DFT results

[DFT-r2SCAN] Cd4Zn2S3Te3 (#8), biaxially strained by +0.5% in the (001) plane: computed Eg^dir = 0.568 eV
[DFT-r2SCAN] TlNaBi2Ti4O12 (#38) (remark: doubtful): reciprocal of the direction-averaged inverse hole effective mass = 1.247 m₀
[rSCAN] Na2CdBr4 (Cmmm), -2.25% uniaxial strain along [001]: cell volume per atom = 28.8 Å3/atom
[DFT-r2SCAN] Ga7N3As4 (#160), under 4 GPa pressure: cell volume per atom = 16.9 Å3/atom
[DFT-r2SCAN] Cd2PtSn (Cmc21): cell volume per atom = 21.0 Å3/atom
[vdW-DF3-opt2] Ba6SbP5 (#157) (remark: doubtful: it includes the strain energy of another functional's geometry): formation enthalpy = -1.04 eV per atom
[DFT-PBEsol] Cd5HgSTe5 (#25) (remark: doubtful: the gap is so narrow that the bands may be inverted): conduction-band effective mass = 0.03 m₀
[DFT-PBEsol] Cd3S2Se (#115): conduction-band effective mass = 0.09 m₀